DFT results

rev-vdW-DF2 predicts that the band of the symmetric Ge-H stretch of GeH3 bonded to Si (one mode per cell) at the reacting site after the step GeH4(g) → GeH3* + H* (at two neighbouring top atoms (bare Si and bare Si)) on otherwise hydrogen-covered silicon (111) face (lateral cell size 1.2 nm²) (remark: the product may have lower forms) has a mean length of the stretching bonds of 1.542 Å. PBEsol gives the band of the O-H stretch of OH bonded to Si (one mode per cell) at the reacting site after the step O-H* + SiMe3Cl → O-SiMe2Cl* + CH4 on α-cristobalite SiO2(101) with 4.9 single silanols per nm² (1.6 nm² cell) (remark: the product may have lower forms) a mean length of the stretching bonds of 0.976 Å. PBEsol predicts that the band of the O-H stretch of hydrogen-bonded OH bonded to two Al (the 3rd highest in wavenumber of 3 such; one mode per cell) at the reacting site after the step O-H* + MoF6 → O-MoF5* + HF on OH-terminated α-Al2O3(0001) with 15.3 bridging OH nm⁻² (lateral cell size 1.4 nm²) (remark: the product may have lower forms) has a mean length of the stretching bonds of 0.983 Å. rev-vdW-DF2 gives the band of the antisymmetric N-H stretch of hydrogen-bonded NH2 bonded to Si (one mode per cell) at the reacting site after the step Mo(CO)6 → Mo(CO)5* + CO on NH2/NH-terminated β-Si3N4(0001) (6.0 NH2 nm⁻², 6.0 NH nm⁻²) (lateral cell size 1.5 nm²) (remark: the product may have lower forms) a mean length of the stretching bonds of 1.020 Å.